Calculated properties

amorphous In-Ga-Zn oxide (In:Ga:Zn = 5:1:3), O atom (neighbours Zn at 1.93 Å (which has 4 O), Zn at 1.97 Å (4 O), Zn at 1.98 Å (4 O), In at 2.40 Å (5 O); 3.06 Å from the defect) at an O vacancy (charge 0; the missing O was bonded to 3 In and 1 Zn; nearest metals Zn at 1.7 Å, In at 2.0 Å, In at 2.2 Å, In at 2.8 Å and Zn at 3.0 Å), 1 eV broadening, energy scale calibrated to ZnO's measured peak by LAK with a full core hole on r2SCAN geometries (remark: not checked against measurements; a learned potential made the glass; it may ionize in a larger cell) → peak cross-section of the O K-edge absorption (1st of 4 peaks) 0.86 Mb, peak cross-section of the O K-edge absorption (2nd of 4 peaks) 0.72 Mb, peak cross-section of the O K-edge absorption (3rd of 4 peaks) 0.60 Mb, peak cross-section of the O K-edge absorption (4th of 4 peaks) 0.40 Mb
β-N$_{4}$Si$_{3}$, O-H pair ($\mathrm{O_{N}}$–$\mathrm{H_{i}}$), on the N site with 3 Si neighbours at a mean 1.74 Å, net spin 1 μB at charge -1 and 0 μB at charge -2, in a metastable form at charge -1 by DD-r2SCAN + one-dimensional multiphonon theory with HSE06 coupling (remark: one charge is never the lowest (negative U); it has rearranged away from the named sites; the pair isn't bound at some charges; one vibration describes it poorly; such values missed their lab check badly, and real capture can be far faster) → direct multiphonon capture cross-section at 300 K (electron capture at charge -1) 7.1e-17 cm²
the aqueous oxidation of the Ge-Si bond of GeH3-SiH3 (a cluster model of SiGe) by ClO⁻, 3 further explicit waters, etchant at 1 mol/L, one-step oxidation by ωB97M-V/SMD//B3LYP-D4 (remark: this method missed its lab check; the change with temperature is unreliable; only the oxidant's O transfer was searched, and its Cl transfer may be much faster; ωB97M-V's barriers for Ge and SiGe are far above those from measured etch rates) → Gibbs energy barrier at 80 °C (largest rise from the reactants or any minimum reached first) 71.8 kJ/mol, log10 of the Eyring rate per bond in s⁻¹ (80 °C, 1 mol/L of etchant) 2.2
parallel bilayer of GaSe-type AlS on GaS in AbbA CaaC stacking, sites lettered from the bottom, anions in capitals, strained to a common lattice by HSE06-D3(BJ) on r2SCAN+rVV10 geometries (remark: not checked against measurements) → electrostatic potential step (vacuum above minus below) 14.7 mV
dissociation of adsorbed CH$_{2}$C(CH$_{2}$)N into adsorbed CH$_{2}$CN and CH$_{2}$ on mixed Ni/Si-terminated NiSi(111) precovered with 2.6 nickel atoms per nm², 1.16 nm² cell by RPBE//rev-vdW-DF2 (remark: the barrier may be too low, as DFT didn't follow the whole path) → activation barrier from the adsorbed reactant 1.42 eV, reverse activation barrier from the separately adsorbed products 1.19 eV, energy of the transition state less that on the clean surface, both relative to the gas 0.23 eV
SiO$_{2}$ (amorphous, 4.1 surface OH per nm²), O atom (bonded to H, and to Si of the surface; donating an H bond to O) of intact adsorbed OH, coverage 0.69 per nm² by HSE06 ΔSCF on r2SCAN+rVV10 geometries (remark: its lab check passed, but had no case like this; one small patch, and a learned potential made the glass; the surface is metastable, as it has a lower form; a bond of the surface opens) → core-level O 1s binding energy (from the vacuum level of the adsorbate-free surface, calibrated to one measured line) 537.81 eV, core-level O 1s binding-energy shift (relative to the substrate's own line) -0.36 eV
CV in No. 225, B bound to the V vacancy, B next to 4 C, host C displaced off the lattice sites by r²SCAN (remark: run without spin, though r2SCAN would give the crystal moments) → Bader charge of B 1.84 e, Bader volume of B 2.4 Å³
a-In–Ga–Zn–O with cation ratio In:Ga:Zn = 4:2:3, Zn atom (with a share of the trapped electrons; neighbours O at 1.86, 2.00 and 2.21 Å; nearest metal In at 2.60 Å; 1.64 Å from the defect) at an O vacancy with one H 3.7 Å away (charge -1; as H on metal; the missing O was bonded to 1 In, 1 Ga and 2 Zn; the metals nearest to the vacant site are Zn at 1.6 Å, In at 2.0 Å, In at 2.2 Å, Zn at 2.3 Å and Ga at 3.0 Å) by HSE06 on r2SCAN geometries (remark: such values missed their lab check; a learned potential made the glass; it may ionize in a larger cell; metals trap two of the electrons, and in HSE06 such forms are almost never as stable as charge +1; the sign means little, as η is near 1) → quadrupole coupling C_Q of ⁶⁷Zn -27.3 MHz, field-gradient asymmetry η 0.90
reactant complex of the gas-phase abstraction Rh(MeCp)(chd) + NH2 → Rh(cyclo[CH2CHCHCHCHCH])(MeCp) + NH3, doublet; chd: 1,3-cyclohexadiene by ωB97X-D3(BJ) → entropy at 298 K and 1 bar relative to the separated reactants -145.4 J/(mol K), Rh-N distance (additional bond between the two reactants) 1.92 Å, Rh-N Mayer bond order (additional bond between the two reactants) 0.90, total Hirshfeld charge on the first reactant's atoms 0.19 e, net spin population on the first reactant's atoms 0.71
bare Ru(0001), band of the in-plane vibration of H bonded to three Ru (the higher in wavenumber of 2 such; one mode per cell) at the reacting site after the step NMe2* → MeN=CH2* + H* (earlier: NMe2 is adsorbed alone), 1.0 nm² cell by rev-vdW-DF2 (remark: such values missed their lab check in r2SCAN+rVV10; the product may have lower forms) → harmonic wavenumber 829 cm-1
GaN, interstitial Fe atom ($\mathrm{Fe_{i}}$), charge +2, 4 unpaired electrons, no free-carrier scattering, 1e20 defects/cm³, averaged over directions by r2SCAN + T-matrix and Boltzmann transport (remark: this method missed its lab check on dopants that give free carriers; the defect's scattering is probably a little low; leaves out scattering by the defect's spin or reorientation) → lattice thermal conductivity at 300 K (free paths limited by boundaries to 20 nm) 14.0 W/(m K), lattice thermal conductivity at 300 K (free paths limited by boundaries to 100 nm) 26.8 W/(m K), lattice thermal conductivity at 300 K (free paths limited by boundaries to 1000 nm) 47.1 W/(m K)
isolated slab with 6 metal-atom layers built from bulk P42/nmc ZrO$_{2}$ in the (101) orientation, indexed on a 3.6 × 3.6 × 5.2 Å cell, bare, doped with 1 Hf for Zr per 45 Å² cell, dopants in the middle layers by r2SCAN+rVV10 (remark: not checked against measurements) → solution energy (taking up monoclinic HfO2 and giving off monoclinic ZrO2) 0.074 eV per Hf, magnitude of the change on doping in the vacuum-level step 0.00 eV
N on O's site with added H near the interface of amorphous Al2O3 on ZnO(11-20), 2.3 Å into the ZnO from interface 1 by HSE (remark: one site in one model; the passivant doesn't stay bonded at the defect) → net spin moment (charge state +4) 2 μB, largest Hirshfeld spin of one atom, on N (charge state +4) 1.12 μB
α-Al$_{2}$O$_{3}$ in No. 167, O-site Te ($\mathrm{Te_{O}}$), net spin 1 μB at charge -1 and 0 μB at charge -2 by r²SCAN (remark: one charge is never the lowest (negative U); such values missed their lab check) → relaxation energy (charge -1, from the geometry of charge -2) 1.81 eV, Huang Rhys factor (charge -1, from the geometry of charge -2) 28, effective phonon energy (charge -1, along the -1/-2 configuration coordinate) 59 meV, effective phonon energy (charge -2, along the -1/-2 configuration coordinate) 62 meV, emission width at 0 K (hole capture at charge -2) 0.86 eV
InGaZnO4 in P2/m, Au on Ga's site, Ga and Zn ordered in rows, charge -1, spin 1/2, about Cs symmetry, nucleus: Ga with 5 O at 1.91 to 1.97 Å, 3.12 Å from the atom with the most spin by PBEsol on HSE06 geometries → quadrupole coupling eQVzz/h of ⁶⁹Ga -15.3 MHz, net spin on the atom (in its Voronoi cell) 0.000 electrons
AlN, C-vacancy pair ($\mathrm{C_{N}}$–$\mathrm{V_{Al}}$), net spin 1 μB at charge +1 and 0 μB at charge 0, in a metastable form at charge +1 by HSE (remark: it has rearranged away from the named sites; one charge is never the lowest (negative U); the same atoms are lower as another defect; from an extrapolated curve; such barriers missed their lab check, and real ones can be far lower) → classical capture barrier from the configuration-coordinate curves (hole capture at charge 0) 1.03 eV
C in No. 227, substitutional Ru dopant ($\mathrm{Ru_{C}}$), charge +1, spin 1/2, about D2d symmetry, nucleus: C with 4 C at 1.52 to 1.56 Å, 2.57 Å from the atom with the most spin, mean of 4 alike by HSE → principal ¹³C hyperfine value (smallest in size) 26.3 MHz, principal ¹³C hyperfine value (middle in size) 26.3 MHz, principal ¹³C hyperfine value (largest in size) 38.2 MHz, core-polarization part of the isotropic ¹³C hyperfine coupling -3.19 MHz
bare rutile TiO2(110), ordered monolayer of the amine C6H7N (R-NH2 → RNH2*, R = phenyl), 3.49 molecules per nm², 2 per cell by BEEF-vdW on rev-vdW-DF2 geometries (remark: not checked against measurements; sensitive to the slab's thickness) → reaction energy per molecule (from the uncoated surface and the gas, negative if favourable) -0.99 eV
loss of one H atom from adsorbed CF$_{3}$C(O)CCOH to the Rh(100) surface, leaving CF$_{3}$C(O)CCO* and H* by rev-vdW-DF2 → O-H distance in the transition state (breaking bond) 1.43 Å, magnitude of the transition state's imaginary frequency (rigid slab) 1473 cm-1, net Bader charge on the adsorbate in the transition state -0.89 e, zero-point correction to the forward barrier -0.22 eV
bare (001)-oriented monoclinic ZrO$_{2}$ surface, ordered monolayer of the phosphonic acid C6H7O3P (R-PO(OH)2 → RPO3H* + H*, R = phenyl, H* on a surface anion), 2.48 molecules per nm², 2 per cell by optB88-vdW on rev-vdW-DF2 geometries (remark: this kind of calculation missed its lab check; such changes were mostly too negative; the surface may rebuild to a lower form; protons moved, so the layer isn't quite the equation's product; includes a rearrangement of the surface) → change in work function on coating (the step in the vacuum level, with no band bending) -2.00 eV
beryllium and titanium co-doped GaN, rocksalt phase, at 4.17% and 4.17% of the cation sites, respectively, stress-free, one quasi-random Ga44Be2Ti2N48 cell by HSE06 on r2SCAN+rVV10 geometries (remark: the same calculation in r2SCAN+rVV10 missed its lab check) → energy relative to the wurtzite phase 882.5 meV per formula unit
fragmentation of an isolated Rh(SiH$_{3}$)(CO)$_{3}$ molecule into Rh(CO)$_{3}$⁻ and SiH$_{3}$ upon electron attachment by CCSD(T)//ωB97X-D3(BJ) (remark: not checked against measurements) → thermochemical threshold energy at 0 K 0.54 eV
4H-SiC(0001), with one OH on each top Si atom, ordered monolayer of the silanetriol C7H10O3Si (O-H* + R-Si(OH)3 → O-Si(OH)2R* + H2O, R = benzyl), 4.88 molecules per nm², 2 per cell by rev-vdW-DF2 (remark: this kind of calculation missed its lab check; on the hexagonally stacked one of this polytype's two terraces; such changes were mostly too negative; the silanes aren't cross-linked; the uncoated slab has two close forms, which differ in work function) → change in work function on coating (the step in the vacuum level, with no band bending) 0.10 eV
O$_{6}$Pb$_{2}$TiZr in No. 160, Ti-site Pd ($\mathrm{Pd_{Ti}}$) by r²SCAN → Bader charge of the Pd atom (defect charge 0) 1.56 e, Bader charge of the Pd atom (defect charge -1) 1.33 e, Bader charge of the Pd atom (defect charge -2) 1.08 e, Bader charge of the Pd atom (defect charge -4) 0.20 e